Calculated properties

Compound & Symmetry & Theory & Elastic shear modulus [GPa] & Young's modulus [GPa] \\
\hline
YRu$_3$Si$_2$ & Cccm & r²SCAN+rVV10 & 81 & 214 \\